First-principles data

| Compound | Symmetry | Functional | Result |
|---|---|---|---|
| Sr3RuN3 | Cmcm | r2SCAN | mean Bader basin volume (Sr) 18.2 Å³; mean Bader basin volume (Ru) 22.3 Å³; mean Bader basin volume (N) 17.2 Å³ |
| CdBeSe2 | I-42d | r2SCAN | field gradient Vzz (Cd) 5.23 ×10²¹ V/m²; field gradient's asymmetry (Cd) 0.00; field gradient Vzz (Be) -0.041 ×10²¹ V/m²; field gradient's asymmetry (Be) 0.00; quadrupole coupling size (Be) 0.053 MHz; highest NQR line (Be) 0.026 MHz |